{"formula": "SrCdSn2O6", "sg": "No. 146", "xc": "HISS", "remark": "doubtful: it includes the strain energy of another functional's geometry", "E_mix (ref. CdSnO3 and SrSnO3, both R-3) [meV per atom]": -0.161}